First-principles data

| Compound | Space group | System | Functional | Remark | Result |
|---|---|---|---|---|---|
| ZnIr3V2(110) slab | P4/mmm | film thickness 7.9 Å | DFT-HSE06 | doubtful: it includes the strain energy of another functional's geometry | surface formation energy 2.82 J/m^2 |
| NiPd3Fe4 | C2/m | - | SevenNet-0 (machine-learned potential) | - | incompressibility 84 GPa |
| SnTiBa2O6 | Fm-3m | Ti_i^{×}, supercell of 40 atoms | r2SCAN+D3(BJ)-ATM | - | calculated max. energy gap near E_F 1.512 eV; calculated energy gap between occupied and unoccupied states 0.497 eV |
| LaNi2SnP | P4/nmm | (100) surface, 4.3 Å film | DFT-r2SCAN | - | surface formation energy 1.04 J/m^2 |
| HgCdMg2Te4(11-20) slab | P3m1 | film thickness 4.6 Å | HISS | - | calculated energy gap 3.26 eV |
| CaPdBi | F-43m | (110) surface, 7.1 Å film | PET-OMat-S (machine-learned potential) | - | surface formation energy 0.63 J/m^2 |
| MgBaAsH | P3m1 | - | DFT-r2SCAN | - | atomic volume 22.5 A^3/atom |
| Nb2NiGe2 | C2/m | (100) surface, 8.6 Å film | vdW-DF3-opt1 | - | calculated energy gap 0.00 eV |
| Ti3Zn2N | P4132 | neutral Ti vacancy, 24-atom cell, from the pure elements | MS0 | doubtful: it includes the strain energy of another functional's geometry | defect formation energy 2.53 eV |
| Hf4ZrS4Se6 | Cm | sheet, 2 layers | r2SCAN+rVV10+SOC | - | ionization potential 5.99 eV |
| VCo | - | film, in (110) orientation,, thickness ≈ 10 Å, Ru substituted for the outermost Co | DFT-PBEsol | - | average nearest-neighbour interatomic distance 2.459 Å; thickness between the outermost atoms 8.412 Å; nearest-neighbour separation between a substitutional atom and the host film 2.433 Å |
| ordered PtS0.5Se0.5 | P-4m2 | V_Pt^{×}, supercell size: 32 atoms, reference: pure elements | DFT-HSE06 | doubtful: it includes the strain energy of another functional's geometry | defect formation energy 2.77 eV |
| W7Mo5 | C2/m | - | DFT-PBEsol | - | lowest q = 0 optical phonon frequency ν_opt (minus sign if imaginary) 101.2 cm⁻¹ |
| Pt2USi2 | Fmmm | Lu_U, sublattice concentration 1/6 | DFT-r2SCAN | doubtful: it relaxed to a cell whose proportions differ from the given one's by over 8% | total spin magnetic moment of the cell 1.977 μB; largest local magnetic moment (spin contribution) 2.389 μB |
| GdTlS2 | R-3m | P substituting for S, 12.5% P | DFT-HSE06 | doubtful | total spin magnetic moment of the cell 27.5 μB; largest local magnetic moment (spin contribution) 6.866 μB |
| Cu10MgSr | Pmmm | V_Cu^{×} (site 4 of 5), supercell size: 24 atoms, reference: pure elements | MACE-MPA-0 (machine-learned potential) | - | defect formation energy 0.55 eV |
| Co3CuY2Ge4 | P-4m2 | Cu_Co^{×} (4-fold site), supercell of 30 atoms | DFT-PBEsol | - | average outward relaxation of the first-neighbor shell around the defect 0.065 Å; maximum host-atom displacement Δr_max 0.065 Å |
| BaTiNiAs2 | I-4m2 | (100) surface, 8.0 Å film | r2SCAN+rVV10 | - | electron work function 3.96 eV |
| AgW5 | - | film, in (010) orientation,, slab thickness ca. 14 Å, Miller indices {100} in the underlying cubic lattice, Re substitution at the outermost W positions | HSE12s | - | mean density of states in a window of roughly ±0.2 eV centred on E_F 0.660 states/eV per atom |
| Ga2CuTi6(10-10) slab | P-62m | film thickness 6.3 Å | DFT-PBEsol | - | mean density of states in a window of roughly ±0.2 eV centred on E_F 1.520 states/eV per atom |
| RhSrO6I | P312 | - | DFT-PBEsol | - | formation energy per atom -1.29 eV/atom |
| Y2Au2Bi | P4/mbm | - | DFT-r2SCAN | - | a 7.906 Å; c 3.917 Å; crystal density 10.59 g/cc; average nearest-neighbour interatomic distance 2.957 Å; minimum distance between any two atoms 2.807 Å |
| rhombohedral NbKO3 | R3m | Mg_Nb, dopant: Mg, 25% | RS-DDH | - | calculated max. energy gap near E_F 2.432 eV; calculated energy gap between occupied and unoccupied states 1.268 eV; total spin magnetic moment of the cell 3 μB; largest local magnetic moment (spin contribution) 0.766 μB |
| BaCaPt | P4/nmm | (101) surface, 12.2 Å film | BEEF-vdW | - | electron work function 3.14 eV |
| Pd4IrMg5 | P4/mmm | Pt_Ir, sublattice concentration 1/4 | DFT-PBEsol | - | substitutional energy -1.25 eV |
| PtPd2Te3Se3 | R3 | sheet, 4 layers | DFT (LDA) | doubtful | electron work function 4.75 eV |
| B6AlInSb6As2 | Fmm2 | - | LAK | doubtful: it includes the strain energy of another functional's geometry | ΔH_mix relative to B3AlSb3As (Pmm2) and B3InSb3As (Pmm2) 5.638 meV per atom |
| Co3FeB4 | Pm | - | DFT (LDA) | doubtful: it includes the strain energy of another functional's geometry | formation energy per atom -0.50 eV/atom |
| CuBaSi | P2_13 | V_Si^{×}, supercell size: 24 atoms, reference: pure elements | DFT-PBEsol | - | defect formation energy 1.54 eV |
| Cu4PdTa | F-43m | Pt_Pd, sublattice concentration 1/4 | r2SCAN+SOC | - | substitutional energy -0.59 eV |
| HgCdMgS3 | - | film, in (010) orientation,, thickness ≈ 8 Å, indexed as {100} in the underlying tetragonal cell, Se substituted for the outermost S | HISS | - | E_vac − E_CBM 3.92 eV |
| ScSi2TaO8 | I-4 | Al_Sc, sublattice concentration 1/4 | DFT-r2SCAN | - | a 4.634 Å; c 10.36 Å; average nearest-neighbor distance at the 8-coordinate dopant site 2.126 Å; relative change in volume per atom -1.198 % |